{"formula": "wurtzite GaN alloyed with Lu at 8.33% of the cation sites", "case": "(0001) film at +2% biaxial strain, one quasi-random Ga44Lu4N48 cell, uniform polarization reversal through the layered hexagonal structure", "xc": "r2SCAN+rVV10", "saddle-point volume per cation site [Å^3]": 22.70, "lattice parameter ratio c/a of the transition-state structure": 1.478, "theoretical bandgap energy (at the transition state) [eV]": 2.0}
{"formula": "polar orthorhombic (Pca21) Hf₀.₇₅Zr₀.₂₅O₂", "case": "stress-free, one quasi-random Hf24Zr8O64 cell, uniform polarization reversal with the polar and spacer layers swapping roles", "xc": "r2SCAN+rVV10", "remark": "another path to the same state is lower", "saddle-point volume per cation site [Å^3]": 35.45, "theoretical bandgap energy (at the transition state) [eV]": 5.3}
{"formula": "polar orthorhombic (Pca21) HfO₂ with Sc on 3.12% of the cation sites and H on 1.56% of the anion sites", "case": "stress-free, one quasi-random Hf31ScO63H cell", "xc": "r2SCAN+rVV10", "unit-cell volume per cation site [Å^3]": 33.07, "mean displacement of the anions along the polar axis from the cubic fluorite positions [angstrom]": 0.284}
{"formula": "wurtzite GaN with Zn on 12.5% of the cation sites and Mo on 4.17% of the cation sites", "case": "stress-free, one quasi-random Ga40Zn6Mo2N48 cell, lowest unconstrained path found for polarization reversal in 48 formula units", "xc": "r2SCAN+rVV10", "saddle-point volume per cation site [Å^3]": 23.48, "lattice parameter ratio c/a of the transition-state structure": 1.632, "theoretical bandgap energy (at the transition state) [eV]": 0.7}